First-principles data

Hf4SnGe (P4/mcc) | r2SCAN | ε<sub>2</sub>^inter(3 eV): 15 | ε<sub>2</sub>^inter(5 eV): 9.1